Simulation summary

Calculations on AgGa2Ti (P-6m2, #187) with PBEsol yield a resistivity times mean free path, ρλ (mean over directions) of 15.59 10⁻¹⁶ Ω m², a resistivity times mean free path, ρλ (in the basal plane) of 12.27 10⁻¹⁶ Ω m², a resistivity times mean free path, ρλ (along c) of 33.99 10⁻¹⁶ Ω m², a Poisson's ratio (Hill average) of 0.284, a longitudinal speed of sound in a polycrystal of 4.977 km/s and a transverse speed of sound in a polycrystal of 2.732 km/s.
With r2SCAN, we obtain for C2VW (P-3m1, #164) a resistivity times mean free path, ρλ (mean over directions) of 8.044 10⁻¹⁶ Ω m², a resistivity times mean free path, ρλ (in the basal plane) of 8.068 10⁻¹⁶ Ω m², a resistivity times mean free path, ρλ (along c) of 7.995 10⁻¹⁶ Ω m², a Poisson's ratio (Hill average) of 0.237, a longitudinal speed of sound in a polycrystal of 7.600 km/s and a transverse speed of sound in a polycrystal of 4.462 km/s.